Simulation summary

When the (001) surface of ScAlGe in I4/mmm (thickness t = 13.7 Å) is calculated with DFT-r2SCAN, the density of states within about 0.2 eV of the Fermi level is 0.425 states/eV per atom.
We ran DFT-PBEsol on Sr₂IrPtSn₄ in Amm2 and found that its formation energy is -0.7 eV per atom.
When the (112̄0) surface of LiAuH₂ in R3̄m (thickness t = 4.7 Å) is calculated with DFT-HSE06, the distance between the film's outermost nuclei is 3.348 Å and the shortest distance between two atoms is 1.641 Å.
When an indium substitutional on silicon in ordered Sn₀.₅Ge₀.₂₅Si₀.₂₅ in P6̄m2 (sublattice concentration 1/8) is calculated with DFT-PBEsol, the density of states within about 0.4 eV of the Fermi level is 0.127 states/eV per atom.
When a lutetium substitutional on yttrium (5-fold site) in Y₅Ir₃ in Cc (sublattice concentration 1/20) is calculated with DFT-PBEsol, the substitution energy is -0.1 eV.
We ran DFT-r2SCAN on a bismuth substitutional on antimony (site 1 of 2) in ordered AlAs₀.₆Sb₀.₄ in Cm (sublattice concentration 1/6) and found that its substitution energy is 0.6 eV.
When Fe₅B₂Si in Fmmm is calculated with DFT-PBEsol, the lattice constant a is 7.692 Å, the lattice constant b is 7.694 Å and the lattice constant c is 10.10 Å.
We ran DFT-r2SCAN on O substituting for N in BZrN2Cl in I-4m2 (1 in 10) and found that its net spin moment of the cell is 1 μB and its largest spin moment on one atom is 0.277 μB.
We ran DFT-r2SCAN on neutral indium on the gallium site (next to 4 N) in In₃Ga₃N₄As₂ in Cm (simulation box of 36 atoms) and found that its density of states within about 0.4 eV of the Fermi level is 0.065 states/eV per atom.
We ran DFT-PBEsol on the (112̄0) surface of SrPtWO₆ in P312 (thickness t = 10.5 Å) (remark: doubtful: a missing or small moment may come from starting with too little spin, or none) and found that its ionization potential is 5.6 eV.
When the (110) surface of PtNi₅ in P4/mmm (thickness t = 3.6 Å) is calculated with optPBE-vdW, the net magnetic moment is 0.7 μB per atom.
When a barium substitutional on strontium in Sr₂Pd₆BSi in R3̄m (sublattice concentration 1/8) is calculated with DFT-r2SCAN, the substitution energy is 0.3 eV.
We ran PBEsol+SOC on a tellurium substitutional on chlorine in Rb₂GeCl₄Br₂ in I4/mmm (sublattice concentration 1/16) (remark: doubtful: the moment doesn't fit the electron count, so bands are partly filled on this k-mesh) and found that its net spin moment of the cell is 0.702 μB, its largest spin moment on one atom is 0.276 μB and its largest orbital moment on one atom, in size is 0.005 μB.
When a niobium substitutional on molybdenum in CsVMo₂O₈ in P3̄ (sublattice concentration 1/6) is calculated with DFT-r2SCAN, the net spin moment of the cell is 5 μB.
We ran DFT-PBEsol on the (100) surface of Cu₃SbTe₄ in I4̄2m (thickness t = 15.1 Å) and found that its surface energy is 0.5 J/m².
When the (100) surface of Sr₄PbSe₅ in I4/m (thickness t = 19.6 Å) is calculated with r2SCAN+rVV10, the surface energy is 0.6 J/m².